Calculated properties

* CaTlInBr₂Cl₂ in Cm: hybrid DFT (HSE06) (remark: doubtful: it includes the strain energy of another functional's geometry) excess enthalpy over a mechanical mixture of Cm CaTlInBr₄ and Cm CaTlInCl₄ 2.665 meV/atom
* CaTlInBr₃Cl in Cm: optPBE-vdW excess enthalpy over a mechanical mixture of Cm CaTlInBr₄ and Cm CaTlInCl₄ 7.956 meV/atom